DFT results

| Crystal | Symmetry | System | Method | Result |
|---|---|---|---|---|
| monoclinic ZrK2Rb2Po4 | C2/c | - | r²SCAN | net magnetic moment 0.00 μB/atom |
| orthorhombic MoLuO3 | Pnma | - | r²SCAN | density 8.98 g/cm³; energy above competing phases 137 meV/atom; cohesive energy 6.46 eV/atom |
| Cu5O4F | C2/c | - | r²SCAN | calculated band gap 0.13 eV |
| Mo7Si3 | Pmc21 | - | r²SCAN | net magnetic moment 0.00 μB/atom |
| orthorhombic MnCoLiO4 | Imma | - | r2SCAN+U | volume 9.3 Å³/atom |
| Pt2TeSe4 | P21/m | - | r2SCAN+rVV10 | calculated band gap 0.00 eV |
| cubic VTiF6 | Fm-3m | - | r²SCAN | volume 14.8 Å³/atom |
| CeBi3Ir4O14 | R-3m | (10-17) surface | r²SCAN | surface energy 1.23 J/m2 |